At the r²SCAN level, an extra Sn atom in H-free amorphous silicon oxycarbide with 9% C (charge state +2, EF at midgap, averaged over the lowest-energy site of each cell) (remark: not checked against measurements; the glass is a bond-switching model) shows an incorporation energy with respect to bulk Sn of 2.29 eV and a solution energy (atomic Sn reference) of -0.84 eV.